We ran mBJ on 15R-SiC and found that its calculated E_g^dir − E_g (mBJ) is 1.23 eV.